compound & symmetry & experimental value & theory & formation enthalpy [eV per atom] \\
\hline
ZrI3 & C2/m & ZrI3 (phase not stated): formation enthalpy = -397.48 kJ/mol (298 K) & r2SCAN+D4 & -1.08 \\
Na3Mn2Sb2As2 & P4mm & - & PBE & -0.25 \\
potassium sodium gallium hydride K2NaGaH6 & Fm-3m, #225 & - & r2SCAN & -0.22 \\
carbonyl sulfide & R3m, #160 & - & r2SCAN & -0.54 \\